DFT results

Compound, System, Method, Mean d_Si-N to the surface prior to the kick [angstrom], Length of the group's internal Si-Br bond before the kick [angstrom], Initial net Bader charge of the group [e], pre-recoil Bader charge Q_B of the Si that receives the kick [e], Mean Bader charge ⟨q_N⟩ of its bonding partners before the recoil [e]
"β-Si3N4(0001) with 6.0 NH2 and 6.0 NH per nm², then modified (NH2 replaced by Br: 0.7 per nm²)", "recoil ejection of SiBr from the surface, SiBr launched as a whole along the outward normal, its Si having 3 bonds to surface N and lying 2.30 Å below the outermost atom, 1.50 nm² surface cell, T = 0 K", r²SCAN, 1.71, 2.29, 2.24, 2.97, -2.20